surface reaction MoBr<sub>4</sub>* → MoBr<sub>3</sub>* + Br* over Si-terminated Mo<sub>3</sub>Si(110) with a preadsorbed Br density of 7.4 per nm², slab cell with a surface area of 1.35 nm² by harmonic transition-state theory on r2SCAN+rVV10//rev-vdW-DF2 (remark: the same calculation in rev-vdW-DF2 missed its lab check on clean surfaces' barriers; may be too fast, as any rise to the separated fragments isn't counted) → log10 of the forward rate coefficient in s⁻¹ at 200 °C -16.1, log10 of the forward rate coefficient in s⁻¹ at 300 °C -11.6, log10 of the forward rate coefficient in s⁻¹ at 400 °C -8.4, log10 of the reactive sticking coefficient at 300 °C, neglecting site blocking by the layer -24.8
reaction Ru(C6H6)(chd)* → Ru(cyclo[CCHCHCHCHCH])(chd)* + H* on Al-terminated RuAl(100) precovered with 4.3 C2H5 per nm², 1.61 nm² cell, chd: 1,3-cyclohexadiene by harmonic transition-state theory on rev-vdW-DF2 (remark: this method missed its lab check on clean surfaces' barriers; the barrier may be too high, as the path starts above the reactants' lowest state; the barrier may be too low, as DFT didn't follow the whole path; may be too fast, as any rise to the separated fragments isn't counted) → log10 of the forward rate coefficient in s⁻¹ at 200 °C -3.6, log10 of the forward rate coefficient in s⁻¹ at 300 °C -1.0, log10 of the forward rate coefficient in s⁻¹ at 400 °C 0.9, log10 of the reactive sticking coefficient at 300 °C, neglecting site blocking by the layer -14.4
reaction N2H4* → 2 NH2* on Rh(211) precovered with 1.7 hfac per nm², 1.78 nm² cell, hfac: hexafluoroacetylacetonate by harmonic transition-state theory on optB88-vdW//rev-vdW-DF2 (remark: the same calculation in rev-vdW-DF2 missed its lab check on clean surfaces' barriers; the layer rearranges into a higher form than its reference, and a lower one may exist; the layer has a lower arrangement that the search missed; the search may have missed a lower arrangement of the layer) → log10 of the forward rate coefficient in s⁻¹ at 200 °C 9.4, log10 of the forward rate coefficient in s⁻¹ at 300 °C 10.2, log10 of the forward rate coefficient in s⁻¹ at 400 °C 10.8
transfer of one bromine atom from ScBr<sub>3</sub>* to the surface, leaving ScBr<sub>2</sub>*, on Al<sub>3</sub>Sc(111) (Al/Sc-terminated, 8.6 preadsorbed CH<sub>3</sub>/nm²), slab cell with a surface area of 1.16 nm² by harmonic transition-state theory on r2SCAN+rVV10//rev-vdW-DF2 (remark: the same calculation in rev-vdW-DF2 missed its lab check on clean surfaces' barriers; the layer rearranges into a higher form than its reference, and a lower one may exist; the barrier may be too high, as the path starts above the reactants' lowest state; the saddle has no imaginary mode on a rigid slab; may be too fast, as any rise to the separated fragments isn't counted) → log10 of the forward rate coefficient in s⁻¹ at 200 °C -7.1, log10 of the forward rate coefficient in s⁻¹ at 300 °C -3.8, log10 of the forward rate coefficient in s⁻¹ at 400 °C -1.5
the reaction BH* → B* + H* on Pt(111) by harmonic transition-state theory on optB88-vdW//rev-vdW-DF2 (remark: the same calculation in rev-vdW-DF2 missed its lab check on barriers) → log10 of the forward rate coefficient in s⁻¹ at 200 °C 6.3, log10 of the forward rate coefficient in s⁻¹ at 300 °C 7.5, log10 of the forward rate coefficient in s⁻¹ at 400 °C 8.3, log10 of the reverse rate constant in s⁻¹ at 300 °C, per site at unit coverages 10.6
the reaction AlCpCl* → Al(Cp)* + Cl* on Al-terminated Ni2Al3(10-11) by harmonic transition-state theory on RPBE//rev-vdW-DF2 (remark: the saddle has no imaginary mode on a rigid slab; the saddle is mainly another motion than the bond's breaking) → log10 of the forward rate coefficient in s⁻¹ at 200 °C 13.0, log10 of the forward rate coefficient in s⁻¹ at 300 °C 13.1, log10 of the forward rate coefficient in s⁻¹ at 400 °C 13.1, log10 of the reverse rate constant in s⁻¹ at 300 °C, per site at unit coverages 5.1
the reaction HCOOH* → HCO* + OH* on Ir(111) precovered with 1.9 (EtCp) per nm², 1.61 nm² cell by harmonic transition-state theory on RPBE//rev-vdW-DF2 → log10 of the forward rate coefficient in s⁻¹ at 200 °C 1.0, log10 of the forward rate coefficient in s⁻¹ at 300 °C 2.6, log10 of the forward rate coefficient in s⁻¹ at 400 °C 3.7, log10 of the reverse rate constant in s⁻¹ at 300 °C, per site at unit coverages 9.6
reaction Mo(N(CH3)2)3(NH3)* → Mo(HN(CH3)2)(N(CH3)2)2(NH2)* on Mo/N-terminated β-Mo2N(001) by harmonic transition-state theory on rev-vdW-DF2 (remark: this method missed its lab check on barriers; only an estimate, as no saddle converged; further bonds break past the saddle) → log10 of the forward rate coefficient in s⁻¹ at 200 °C 2.5, log10 of the forward rate coefficient in s⁻¹ at 300 °C 4.3, log10 of the forward rate coefficient in s⁻¹ at 400 °C 5.6, log₁₀ of the backward rate constant k<sub>b</sub> (s⁻¹) at 300 °C 0.2
Ta(CH<sub>3</sub>)<sub>3</sub>Cl<sub>2</sub>* → Ta(CH<sub>3</sub>)<sub>3</sub>Cl* + Cl* on Si-terminated TaSi<sub>2</sub>(10-12) with 11.8 Si/nm² preadsorbed, slab cell with a surface area of 1.53 nm² by harmonic transition-state theory on RPBE//rev-vdW-DF2 (remark: no saddle, as the path falls straight to the products; may be too fast, as any rise to the separated fragments isn't counted; the reactant is unbound in this method, so this means little) → log10 of the forward rate coefficient in s⁻¹ at 200 °C 13.0, log10 of the forward rate coefficient in s⁻¹ at 300 °C 13.1, log10 of the forward rate coefficient in s⁻¹ at 400 °C 13.1
the reaction CH3CH2I* → C2H5* + I* on Mo(110) precovered with 2.9 (CH3)3CN per nm², 1.75 nm² cell by harmonic transition-state theory on rev-vdW-DF2 (remark: this method missed its lab check on clean surfaces' barriers) → log10 of the forward rate coefficient in s⁻¹ at 200 °C 9.6, log10 of the forward rate coefficient in s⁻¹ at 300 °C 10.1, log10 of the forward rate coefficient in s⁻¹ at 400 °C 10.5, log10 of the reverse rate constant in s⁻¹ at 300 °C, per site at unit coverages -6.9
reaction CH<sub>3</sub>* → CH<sub>2</sub>* + H* on Co/Si-terminated CoSi(100) with 6.8 CH<sub>3</sub> per nm² preadsorbed, slab cell with a surface area of 1.17 nm² by harmonic transition-state theory on rev-vdW-DF2 (remark: this method missed its lab check on clean surfaces' barriers; the layer rearranges into a higher form than its reference, and a lower one may exist) → log10 of the forward rate coefficient in s⁻¹ at 200 °C 9.1, log10 of the forward rate coefficient in s⁻¹ at 300 °C 9.8, log10 of the forward rate coefficient in s⁻¹ at 400 °C 10.3, log10 of the reverse rate constant in s⁻¹ at 300 °C, per site at unit coverages 11.8
the reaction CH3C(CH2)NH2* → CH2C(CH2)NH2* + H* on Al/Cu-terminated η2-CuAl(001) (axes b < c < a) by harmonic transition-state theory on rev-vdW-DF2 (remark: this method missed its lab check on barriers) → log10 of the forward rate coefficient in s⁻¹ at 200 °C 1.0, log10 of the forward rate coefficient in s⁻¹ at 300 °C 3.2, log10 of the forward rate coefficient in s⁻¹ at 400 °C 4.8, log10 of the reverse rate constant in s⁻¹ at 300 °C, per site at unit coverages 4.0, log10 of the fraction of gas-phase collisions with the surface that lead to reaction at 300 °C 0.0
the reaction Al(CH3)2F* → Al(CH3)2* + F* on Al-terminated NiAl(100) by harmonic transition-state theory on RPBE//rev-vdW-DF2 → log10 of the forward rate coefficient in s⁻¹ at 200 °C 10.0, log10 of the forward rate coefficient in s⁻¹ at 300 °C 10.6, log10 of the forward rate coefficient in s⁻¹ at 400 °C 11.1, log10 of the reverse rate constant in s⁻¹ at 300 °C, per site at unit coverages 8.7, log10 of the fraction of gas-phase collisions with the surface that lead to reaction at 300 °C 0.0
reaction Co(CH<sub>3</sub>N(CH<sub>3</sub>)CH<sub>2</sub>CHN(CH<sub>3</sub>)CH<sub>3</sub>)* → Co* + CH<sub>3</sub>N(CH<sub>3</sub>)CH<sub>2</sub>CHN(CH<sub>3</sub>)CH<sub>3</sub>* on Co/Si-terminated CoSi<sub>2</sub>(110) by harmonic transition-state theory on optB88-vdW//rev-vdW-DF2 (remark: the same calculation in rev-vdW-DF2 missed its lab check on barriers) → log10 of the forward rate coefficient in s⁻¹ at 200 °C 10.8, log10 of the forward rate coefficient in s⁻¹ at 300 °C 11.3, log10 of the forward rate coefficient in s⁻¹ at 400 °C 11.5, log10 of the reverse rate constant in s⁻¹ at 300 °C, per site at unit coverages 6.4
the reaction Zn(C2H5)2* + WOF4* → Zn(C2H5)2F* + WOF3* on W(110) by harmonic transition-state theory on optB88-vdW//rev-vdW-DF2 (remark: the same calculation in rev-vdW-DF2 missed its lab check on barriers; only an estimate, as no saddle converged; further bonds break past the saddle) → log10 of the site-normalized forward rate constant in s⁻¹ at unit coverages, 200 °C -9.9, log10 of the site-normalized forward rate constant in s⁻¹ at unit coverages, 300 °C -5.9, log10 of the site-normalized forward rate constant in s⁻¹ at unit coverages, 400 °C -3.0
the reaction ZrBr2* + H* → ZrBr* + HBr* on Si-terminated ZrSi2(021) (axes c < a < b) by harmonic transition-state theory on optB88-vdW//rev-vdW-DF2 (remark: the same calculation in rev-vdW-DF2 missed its lab check on barriers; only an estimate, as no saddle converged) → log10 of the site-normalized forward rate constant in s⁻¹ at unit coverages, 200 °C -8.8, log10 of the site-normalized forward rate constant in s⁻¹ at unit coverages, 300 °C -4.9, log10 of the site-normalized forward rate constant in s⁻¹ at unit coverages, 400 °C -2.1, log10 of the reverse rate constant in s⁻¹ at 300 °C, per site at unit coverages 12.6